Computed values

Crystal & Space group & Functional & Volume [Å³ per atom] \\
\hline
barium iridium silicide (BaIr$_{2}$Si$_{2}$) & No. 14 & r2SCAN meta-GGA & 20.6 \\
Sn$_{4}$Te$_{3}$Se & No. 13 & r2SCAN+rVV10 & 30.4 \\
cesium sodium platinum arsenide (CsNaPtAs$_{2}$) & No. 63 & r2SCAN+rVV10 & 26.6 \\
Ni2TmP2 & I4/mmm & r2SCAN meta-GGA & 13.6 \\